PET-OMat-S (machine-learned potential) gives a neutral Si-site vacancy (V(Si)) (next to 3 Mo, 5 Si and 2 Ta) in Ta₂MoGe₂Si₄ (space group No. 5) (27-atom cell, chemical potentials of the pure elements) a formation energy E_f of 1.41 eV.

DFT-PBEsol predicts that Ta substituting for Zr in MgZrPtAg (space group F-43m) (1 in 8) has a density of states within about 0.4 eV of the Fermi energy of 0.609 states/eV per atom.

optB88-vdW predicts that a (110) surface slab of CaLa (t_film ≈ 10 Å, surface ∥ parent {100}_cubic, outermost Ca → Sr) has a vacuum work function of 1.56 eV.

DFT-r2SCAN predicts that Sb substituting for Si in Ge8SiC (space group Imm2) (1 in 5) has a ΔE_sub of 0.81 eV.